DFT results

Ta5Rh4Pt in P4/mmm, (101) surface, 5.6 Å film | r2SCAN | surface formation energy: 2.76 J/m2
AuCu₂NiSn₂ (100) in C2/m, 19.5 Å thick film | HSE03 (remark: doubtful: it includes the strain energy of another functional's geometry) | surface formation energy: 0.88 J/m2
Ir₂Co₃ (110) in I4/mmm, 5.6 Å thick film | PBEsol | surface formation energy: 3.10 J/m2
RbSbO2 in C2/c, (001) surface, 4.7 Å film | MACE-MPA-0 (machine-learned potential) | surface formation energy: 0.21 J/m2
Fr₂MgF₄ (100) in I4/mmm, 10.5 Å thick film | HSE06 | surface formation energy: 0.29 J/m2
Sr2Ca2Mg in I4/mmm, (110) surface, 14.7 Å film | r2SCAN+SOC | surface formation energy: 0.46 J/m2
MgAu₂Bi (110) in P4/mmm, 4.8 Å thick film | HSE06 (remark: doubtful: it includes the strain energy of another functional's geometry) | surface formation energy: 0.59 J/m2
BaCaF2 in R-3m, (10-10) surface, 6.3 Å film | PBEsol | surface formation energy: 0.54 J/m2